{"compound": "YCu3Al2", "space_group": "Cmcm, orthorhombic", "method": "r2SCAN meta-GGA", "lattice parameter a [angstrom]": 9.490, "lattice constant b [angstrom]": 7.983, "c [angstrom]": 5.158}
{"compound": "VTeI", "space_group": "P21/m", "system": "sheet, 1 layer", "method": "PET-OMat-S+D3(BJ) (machine-learned potential)", "E_f [eV atom⁻¹]": -0.40}